First-principles data

MgZnSe2 in P-4m2, Sr on Mg's site, an ordered alloy by r2SCAN+rVV10 → Bader charge on Sr for defect charge state q = 0 1.48 e